Simulation summary

Calculations on the 193Ir Mössbauer spectrum of Ir1 Pt1 Ru1 V1 in Pmmm with r2SCAN yield a δ(Ir) relative to metallic Ir of 0.80 mm/s.
Calculations on the 193Ir Mössbauer spectrum of Ir1 La5 Se4 in I4/mmm with r2SCAN+rVV10 yield a δ(Ir) relative to metallic Ir of 3.50 mm/s.
Calculations on the 193Ir Mössbauer spectrum of Ir1 Pd1 Zr4 in Cmmm with r2SCAN yield a δ(Ir) relative to metallic Ir of 2.09 mm/s.
With r2SCAN, we obtain for the 193Ir Mössbauer spectrum of Fe1 Ge2 Ir1 La1 in I-4m2 a δ(Ir) relative to metallic Ir of -0.27 mm/s.
Calculations on the 193Ir Mössbauer spectrum of Ir1 Ti4 Zn1 in C2/m with r2SCAN yield a δ(Ir) relative to metallic Ir of 1.85 mm/s.
With r2SCAN, we obtain for the 193Ir Mössbauer spectrum of Fe3Rh3Ir2 in Pmmm a δ(Ir) relative to metallic Ir of 0.69 mm/s.
Calculations on the 193Ir Mössbauer spectrum of Ca2IrZn3Ga4 in P-4m2 with r2SCAN yield a δ(Ir) relative to metallic Ir of 0.28 mm/s.
Calculations on the 193Ir Mössbauer spectrum of Ir4Zn2InSn in P4/mmm with r2SCAN yield a δ(Ir) relative to metallic Ir of -1.55 mm/s.
Calculations on the 193Ir Mössbauer spectrum of Sr7YbIr2O12 in R32 with r2SCAN yield a δ(Ir) relative to metallic Ir of -1.25 mm/s.
Calculations on the 193Ir Mössbauer spectrum of CoIr in C2/m with r2SCAN yield a δ(Ir) relative to metallic Ir of 0.64 mm/s.
Calculations on the 193Ir Mössbauer spectrum of Ga4 Ir1 Rh2 Ru1 in R-3m with r2SCAN yield a δ(Ir) relative to metallic Ir of -1.04 mm/s.
Calculations on the 193Ir Mössbauer spectrum of Fe2 Ir1 Rh1 in P4/mmm with r2SCAN yield a δ(Ir) relative to metallic Ir of 0.27 mm/s.
Calculations on the 193Ir Mössbauer spectrum of SrIr2Al9 in P6/mmm with r2SCAN yield a δ(Ir) relative to metallic Ir of 0.99 mm/s.
Calculations on the 193Ir Mössbauer spectrum of Ge4 Ir2 Sc1 Y1 in Immm with r2SCAN yield a δ(Ir) relative to metallic Ir of 0.27 mm/s.
With r2SCAN, we obtain for the 193Ir Mössbauer spectrum of Ir1 Pd1 Zr3 in Cmcm a δ(Ir) relative to metallic Ir of 2.11 mm/s.
With r2SCAN, we obtain for the 193Ir Mössbauer spectrum of Sr2RhIrAl4 in Amm2 a δ(Ir) relative to metallic Ir of 1.20 mm/s.